(110) surface of silicon with every outermost atom terminated by a single hydrogen atom, etch step (*Si)(*SiH)2Si• + C2F6(g) → (*Si)(*SiH)2SiF + CF3(CF2)(g) (the dangling bond taking F from C2F6), supercell cross-section 1.25 nm² by HSE06-D3(BJ)//r2SCAN+rVV10 (remark: not checked against measurements) → adsorption energy E_ads before reaction (negative = exothermic) -0.16 eV, E_rxn (non-interacting products minus non-interacting reactants) -0.35 eV, reaction energy from separated reactants to adsorbed products -0.55 eV, desorption energy E_des of the volatile product 0.20 eV